First-principles data

1. (11-1) Cu13Ni3 surface [C2/m], no spin: DFT (r2SCAN) surface energy per unit area 1.7 J m⁻²
2. Ti5NbC3 [C2/m]: DFT-PBEsol volume 13 A^3/atom
3. Bi2P2S3 [R-3m]: optB86b-vdW ρ 5.93 g/cm³, energy above the convex hull of competing phases 164 meV atom⁻¹, total density of states (TDOS) at E_F 0.15 per eV per atom
4. (10-17) In3Se2 surface [R-3m]: r2SCAN+rVV10 (remark: perhaps lowered by a distortion) surface energy per unit area 0.2 J m⁻²